{"formula": "SiCl(CH3)3 + SiH2Cl2 → SiCl2(CH3)2 + SiH2ClCH3 TS (ligand exchange, gas phase)", "case": "along the singlet reaction coordinate", "xc": "ωB97X-D3(BJ)", "d(Si–C) of the forming bond [Å]": 2.01, "Mayer bond order (MBO) of the Si–C bond being formed": 0.72}
{"formula": "reactant complex of the gas-phase reaction HfCpCl3 + Si(NH2)4 → Hf(NH2)Cl3 + Si(NH2)3(cyclo[CHCHCHCHCH])", "case": "singlet; second reactant: a molecular model of an amino group; surface modeled: silicon nitride", "xc": "ωB97X-D3(BJ)", "distance between the Si and C atoms that become bonded in the reaction [Å]": 3.57, "bond order (Mayer) of the Si–C bond formed on going from reactants to products": 0.00}
{"formula": "the first intermediate in the aqueous cleavage of the Si-C bond of SiF3-CH3 (a cluster model of a low-k organosilicate) by HF2⁻", "case": "4 further explicit waters, etchant at 1 mol/L, associative path; at this point: adduct", "xc": "B3LYP-D4/C-PCM", "Si–C distance to the leaving group [Å]": 1.856}
{"formula": "gaseous Si(iBu)(OMe)3", "xc": "PBE0-D3(BJ)", "Si-C bond length (central atom to ligand) [Å]": 1.857, "closest Si-O separation between the central atom and its ligands [Å]": 1.631, "longest silicon-oxygen distance from centre to ligand [Å]": 1.644, "intrinsic atomic orbital (IAO) charge of the central Si atom [e]": 1.68, "Q_Bader of the central Si [e]": 3.16}
{"formula": "gaseous SiMe2Br2⁻", "case": "doublet, anion of: dibromodimethylsilane", "xc": "ωB97X-D3(BJ)", "Si–C distance (center to ligand) [Å]": 1.893, "Si–Br distance (center to ligand) [Å]": 2.497, "Br-Si-Br bond angle [degrees]": 158, "smallest angle between Si–Br and Si–C bonds at the same Si atom [degrees]": 96, "widest angle at silicon between Si–Br and Si–C bonds [degrees]": 97, "C-Si-C bond angle [degrees]": 107}
{"formula": "first transition state in the aqueous cleavage of the Si-C bond of Si(OH)3-CH3 (a cluster model of a low-k organosilicate) by HF with H3O⁺", "case": "3 further explicit waters, etchant at 1 mol/L, its parts already together, associative path; at this point: Si-F forms and 3 H transfers", "xc": "B3LYP-D4/C-PCM", "Si–C distance to the leaving group [Å]": 1.855, "magnitude of the imaginary wavenumber [1/cm]": 181, "incipient Si–F bond length [Å]": 2.184, "forming bond–leaving group bond angle [degrees]": 85}
{"formula": "gaseous Si(iPr)(OMe)3", "xc": "PBE0-D3(BJ)", "Si-C bond length (central atom to ligand) [Å]": 1.861, "closest Si-O separation between the central atom and its ligands [Å]": 1.631, "longest silicon-oxygen distance from centre to ligand [Å]": 1.643, "intrinsic atomic orbital (IAO) charge of the central Si atom [e]": 1.68, "Q_Bader of the central Si [e]": 3.16}
{"formula": "second transition state in the aqueous cleavage of the Si-C bond of Si(OH)3-CH2Cl (a cluster model of a low-k film, as made or after a plasma) by OH⁻", "case": "3 further explicit waters, etchant at 1 mol/L, associative path; at this point: Si-C breaks and H transfer", "xc": "B3LYP-D4/C-PCM", "Si–C distance to the leaving group [Å]": 2.816, "magnitude of the imaginary wavenumber [1/cm]": 246}
{"formula": "intermediate in the aqueous cleavage of the Si-C bond of Si(OH)3-CH2SiH3 (a cluster model of SiC or SiCO) by HF2⁻", "case": "2 further explicit waters, etchant at 1 mol/L, associative path; at this point: adduct", "xc": "B3LYP-D4/C-PCM", "Si–C distance to the leaving group [Å]": 1.876, "new Si–F bond length [Å]": 1.750, "angle between the newly formed bond and the leaving-group bond [degrees]": 93}
{"formula": "the transition state of the gas-phase ligand exchange SiCl(CH3)3 + SiH3N(CH3)2 → SiCl(CH3)2(N(CH3)2) + SiH3CH3", "case": "singlet path", "xc": "ωB97X-D3(BJ)", "d(Si–C) of the forming bond [Å]": 2.21, "Mayer bond order (MBO) of the Si–C bond being formed": 0.60}
{"formula": "the gas-phase reaction Hf(CH3)2Cp2 + SiF(OSiH3)3 → Hf(CH3)Cp2F + Si(CH3)(OSiH3)3", "case": "second reactant: a molecular model of a fluoride; surface modeled: silica", "xc": "ωB97X-D3(BJ)", "newly formed Si–C bond distance in product 2 [Å]": 1.84, "Si-C Mayer BO (bond formed, product 2)": 1.22, "Hirshfeld charge of the reaction-site Si atom in the second product [e]": 0.57}
{"formula": "gaseous SiMe3(Me-amd)⁺", "case": "doublet, cation of: (N,N'-dimethylacetamidinato)trimethylsilane", "xc": "ωB97X-D3(BJ)", "Si–C distance (center to ligand) [Å]": 1.852, "shortest central atom–ligand distance d(Si–N) [Å]": 1.902, "longest Si(center)–N(ligand) distance [Å]": 2.825, "smallest carbon–silicon–carbon angle [degrees]": 110, "max. bond angle C-Si-C [degrees]": 117, "smallest angle between Si–C and Si–N bonds at the same Si atom [degrees]": 80}
{"formula": "gaseous SiEt2", "xc": "PBE0-D3(BJ)", "Si-C bond length (central atom to ligand) [Å]": 1.899, "intrinsic atomic orbital (IAO) charge of the central Si atom [e]": 0.56, "Q_Bader of the central Si [e]": 1.41}
{"formula": "intermediate in the aqueous cleavage of the Si-C bond of Si(OSiH3)(OH)2-CH3 (a cluster model of a low-k organosilicate) by HF", "case": "3 further explicit waters, etchant at 1 mol/L, associative path; at this point: adduct", "xc": "B3LYP-D4/C-PCM", "Si–C distance to the leaving group [Å]": 1.860, "new Si–F bond length [Å]": 1.703, "angle between the newly formed bond and the leaving-group bond [degrees]": 98}
{"formula": "exchange reaction Si(CH3)3(N(CH3)2) (g) + AlCl3 (g) → SiCl(CH3)2(N(CH3)2) (g) + Al(CH3)Cl2 (g)", "xc": "ωB97X-D3(BJ)", "reacting Si-C bond length in reactant 1 [Å]": 1.87, "Mayer bond order (MBO) of the reactive Si–C bond in the first reactant": 1.13, "first reactant's Hirshfeld charge on silicon [e]": 0.41, "r(Al-Cl) for the reacting bond of reactant 2 [Å]": 2.07, "Al–Cl Mayer bond order in the second reactant (reacting bond)": 1.27, "Al Hirshfeld charge (reactant 2) [e]": 0.54}
{"formula": "vapor-phase conversion of SiH2Cl2 and Al(C2H5)3 into SiHCl2CH2CH3 and AlH(C2H5)2 by exchange of ligands", "xc": "ωB97X-D3(BJ)", "length of the newly formed Si–C bond in the first product [Å]": 1.85, "MBO(Si–C) for the new bond in the first product": 1.10, "Hirshfeld charge of Si in the first product [e]": 0.36, "newly formed Al–H bond distance in product 2 [Å]": 1.60, "Al-H Mayer BO (bond formed, product 2)": 0.95, "partial atomic charge of aluminum in the second product (Hirshfeld method) [e]": 0.54}